Computed values

formula  system  theory  remark  P_min (q = 0), lowest principal value of the elastic dipole tensor P_ij (P > 0 for expansion) [eV]  middle principal value of the elastic dipole tensor P_ij at q = 0 (positive = expands the crystal) [eV]  highest principal component of the elastic dipole tensor, P_max (charge state 0, positive for expansion of the host) [eV]
beta-silicon carbide  rhodium atom occupying a silicon lattice site (Rh(Si)), in its lowest form at each charge  HSE06 hybrid DFT  not checked against measurements  5.2  5.2  10.9